Computed values

* interstitial O$_{2}$ in an amorphous In–Ga–Zn oxide with atomic ratio In:Ga:Zn = 2:3:1, at a site beside a void where it rests at charge 0 as a triplet O2 molecule, with O bonded to no metal, and O bonded to no metal: DD-PBE0 (remark: a learned potential made the glass; not checked against measurements, and a related check on crystals missed; one site in one model; includes a lasting rearrangement of the glass) transition level below conduction band (0/-2) 1.29 eV, transition level below conduction band (-1/-2) 1.30 eV
* Si$_{4}$O$_{5}$N$_{2}$ film on the Si(001) substrate, Si atom (bonded to 2 O at 1.60 to 1.61 Å and 2 N at 1.73 to 1.86 Å; 2.2 Å from the defect's centre; 2.0 Å into the amorphous Si4O5N2 from the interface) at interstitial H (charge +1; at the interface) in a stack: HSE06 ΔSCF (remark: atoms' shifts narrowly missed their lab check; one small model of the interface; the frozen core made Si's shifts 12% too large in test molecules) core-level Si 2p binding-energy shift (relative to the same atom without the defect) 1.06 eV
* dipolar dissociation (DD) channel e⁻ + GeH$_{2}$(CF$_{3}$) → H⁻ + [GeH(CF$_{3}$)]⁺ + e⁻ (gas phase): r²SCAN-D4//ωB97X-D3(BJ) (remark: not checked against measurements) thermochemical threshold energy at 0 K 11.04 eV
* Ni-doped tetragonal (P42/nmc) HfO$_{2}$ with Ni on 3.12% of cation sites and compensating vacancies on 1.56% of O sites, stress-free, one quasi-random Hf31NiO63 cell: HSE06 (remark: not checked against measurements; the tetragonal cell is distorted, and is tetragonal only on average) calculated band gap (counting any defect levels) 5.2 eV
* In-substituted wurtzite GaN (8.33% cation-site substitution), (0001) film at -2% biaxial strain, one quasi-random Ga44In4N48 cell: r²SCAN+rVV10 effective coordination number of Ga 4.0, mean bond length of Ga 1.929 Å, effective coordination number of In 4.0, mean bond length of In 2.094 Å, effective coordination number of N 3.9, mean bond length of N 1.937 Å
* wurtzite GaN alloyed with Zn and Mo at 12.5% and 4.17% of the cation sites, respectively, stress-free, one quasi-random Ga40Zn6Mo2N48 cell: r²SCAN+rVV10 (remark: not checked against measurements) static permittivity perpendicular to c (at fixed strain) 11.21, static permittivity along c (at fixed strain) 13.22
* α-quartz SiO2 (space group P3221), B on Si's site next to Ge on Si's site, charge +1, spin 1, about C1 symmetry, nucleus: Ge with 4 O at 1.71 to 1.79 Å, part of the defect, 3.55 Å from the atom with the most spin: HSE06 (remark: HSE06, which gave the structure, may spread the hole too far; the isotropic part lacks core polarization) principal ⁷³Ge hyperfine value (smallest in size) 1.97 MHz, principal ⁷³Ge hyperfine value (middle in size) 2.60 MHz, principal ⁷³Ge hyperfine value (largest in size) 2.72 MHz
* Ti_Zn + H near the interface of amorphous Al$_{2}$O$_{3}$ on amorphous InGaZn$_{4}$O$_{7}$, 2.3 Å into the amorphous InGaZn4O7 from interface 1: HISS (remark: one site in one model; shallow levels aren't counted; includes a wider rearrangement of the stack; a lower state of another sort isn't counted) stable charge with the Fermi level at the VBM of amorphous InGaZn4O7 3 e, stable charge with the Fermi level at the CBM of amorphous InGaZn4O7 1 e
* Hf(NH$_{2}$)$_{3}$-NHHf(NH$_{2}$)$_{3}$ (solvent: water), before any attack on the bond shown by the dash: B3LYP-D4/C-PCM Hf-N distance (bond to the leaving group) 2.068 Å
* decomposition of adsorbed RhCl(CO)₂ to adsorbed RhCl(CO) and adsorbed CO on Rh(111) with 23.8 preadsorbed B atoms per nm², lateral cell area: 1.01 nm²: harmonic transition-state theory on optB88-vdW//rev-vdW-DF2 (remark: the same calculation in rev-vdW-DF2 missed its lab check on clean surfaces' barriers; the surface itself rearranges; an adsorbed state may be short-lived; it may split as it lands; the layer has a lower arrangement that the search missed; the barrier may be too high, as the path starts above the reactants' lowest state; the layer rearranges into a lower form than its reference; may be too fast, as any rise to the separated fragments isn't counted) log10 of the forward rate constant in s⁻¹ (200 °C) 5.7, log10 of the forward rate constant in s⁻¹ (300 °C) 6.9, log10 of the forward rate constant in s⁻¹ (400 °C) 7.8
* gaseous AlH3(OH2)⁻, doublet, in loosely held pieces, anion of: aquatrihydridoaluminium: ωB97X-D3(BJ) (remark: the ion is at best metastable) shortest Al-H distance 1.630 Å, Al-O distance 3.514 Å
* the reaction CH3NH* → CH3N* + H* on Al-terminated θ-CuAl2(001): rev-vdW-DF2 (remark: this method missed its lab check) activation barrier from the adsorbed reactant 1.15 eV
* isolated neutral H–Ti diatomic system, lowest electronic state found, head-on collision, by centre-of-mass energy: scalar-relativistic r²SCAN (remark: not checked against measurements) distance of closest approach (at 300 eV) 0.2785 Å, distance of closest approach (at 1000 eV) 0.1412 Å, distance of closest approach (at 3000 eV) 0.0678 Å
* pristine Pt(111), reaction HfCl4 → HfCl3* + Cl* at a full inhibitor layer of aniline (bound by aniline → aniline*; 1.8 per nm²), 1.67 nm² cell, gas at 10 Pa: transition-state theory on r²SCAN+rVV10 (remark: not checked against measurements; from a constrained structure, not a true saddle; the product can fall back, so it assumes a further step that takes 1 s; the top may be a constrained point on the way into the layer; with estimated vibrations) log10 of the net rate per site in s⁻¹, ignoring competing reactions (150 °C) 4.2, log10 of the net rate per site in s⁻¹, ignoring competing reactions (250 °C) 4.1, log10 of the net rate per site in s⁻¹, ignoring competing reactions (350 °C) 3.4
* gas-phase bond cleavage of CF$_{3}$CF=CH$_{2}$ giving CF$_{3}$CFCH + H, parent molecule: 2,3,3,3-tetrafluoropropene: ωB97M-V//ωB97X-D3(BJ) (remark: not checked against measurements) bond dissociation energy at 0 K 4.95 eV
* cluster of 6 Mo atoms on the bare NiAl(110) surface, unreacted with the surface: RPBE (remark: the same calculation in r2SCAN+rVV10 missed its lab check; a larger cell may hold a lower, longer shape) energy of the heaped or upright form less the flat-lying form 0.40 eV